[optPBE-vdW] orthorhombic Sb1 Sc1 Te1 (space group Pnma): enthalpy of formation = -0.85 eV per atom